{"compound": "zinc blende SiGe", "system": "manganese interstitial defect, an ordered alloy, charge 0, spin 3/2, about C3v symmetry, nucleus: Mn with 4 Si at 2.43 to 2.53 Å and 6 Ge at 2.77 to 2.86 Å, part of the defect and with the most spin", "method": "DD-PBE0 on HSE06 geometries", "remark": "not checked against measurements; the ground state is unsure", "e²Qq/h (⁵⁵Mn) [MHz]": 27.3}
{"compound": "amorphous oxide of Ga and Zn in the atomic ratio 5:1", "system": "O atom (neighbours Ga at 1.82 Å (which has 4 O), Ga at 1.84 Å (4 O), Zn at 2.00 Å (3 O)), defect-free, melt-quenched sample 6, broadened by 1 eV, energy scale aligned to the experimental peak of ZnO", "method": "r2SCAN with a full core hole", "remark": "such values missed their lab check; a learned potential made the glass", "O K-edge absorption threshold (taken at a cross-section of 0.25 Mb) [eV]": 532.93, "spectral centroid Ec of the oxygen K-edge absorption in the range 528 to 548 eV [eV]": 538.58, "X-ray absorption peak energy Ep (O K edge, 1st of 4 peaks) [eV]": 534.5, "O K-edge photoabsorption peak location (no. 2 of 4) [eV]": 538.1, "O K-edge XANES peak position (peak 3 of 4) [eV]": 542.2, "O K-edge XAS peak position (4th of 4 peaks) [eV]": 545.3}